First-principles data

| formula | case | functional | remark | ΔE_mix vs. isostructural 2D BN and 2D AlN [meV/atom] |
|---|---|---|---|---|
| AlB3N4 | two-dimensional structure | PBE+D3 | doubtful: the cell and its end members may not have kept one structure | 261.7 |